Simulation summary

compound	case	theory	remark	result
clean (111) surface of copper	reaction RuO4 → RuO3* + O* at a full inhibitor layer of benzotriazole (bound by benzotriazole → C6H4N3* + ½ H2; 4.7 per nm²), 1.48 nm² periodic slab model	r2SCAN+rVV10	the inhibitors move aside, over an unknown barrier	reacting Ru–O bond distance at the saddle point 2.72 Å; reacting Ru–Cu bond distance at the saddle point 2.69 Å; reacting O–Cu bond distance at the saddle point 1.86 Å
vapor-phase conversion of TiI4 and SiH2Cl2 into TiHI3 and SiHCl2I by exchange of ligands	-	CCSD(T)//ωB97X-D3(BJ)	not checked against measurements	enthalpy change from reactants to products at 298 K 106.2 kJ mol⁻¹
alpha-As$_2$Te$_3$	interstitial B	HSE	this charge state isn't settled	shortest B–As bond length, q = +3 2.04 Å; shortest B–As bond length, q = +1 2.04 Å; shortest B–As bond length, q = -2 2.09 Å
amorphous SiO$_2$ surface with an OH density of 4.1 nm⁻²	MoO2Br2 adsorbed on a full inhibitor layer of acetic acid (bound by AcOH + OH* → C2H3O2* + H2O; 3.4 per nm²), 1.45 nm² periodic slab model	transition-state theory on optB88-vdW//r2SCAN+rVV10	not checked against measurements; one patch of a glass that a learned potential made; the slab has a lower form; with estimated vibrations	k$_B$ T² d ln k$_{des}$/dT for molecular desorption at 400 °C 0.90 eV; log10 of the molecular desorption rate constant in s⁻¹ at 250 °C 9.3; log10 of the molecular desorption rate constant in s⁻¹ at 400 °C 11.2; log10 of the molecular desorption rate constant in s⁻¹ at 550 °C 12.4